At the HSE level, a neutral Zr(Ag) center in Zr5Ag (P4/mmm) (24-atom cell, Ag-rich growth conditions) (remark: doubtful: it includes the strain energy of another functional's geometry) shows a formation energy of 1.40 eV. According to r²SCAN, a neutral V(Au) center in a sheet of AuCoF6 (32-atom supercell) has a height between the outermost atoms of 3.225 Å, a mean outward shift of the defect site's first shell of neighbours of 0.379 Å and a largest shift of a host atom of 0.658 Å.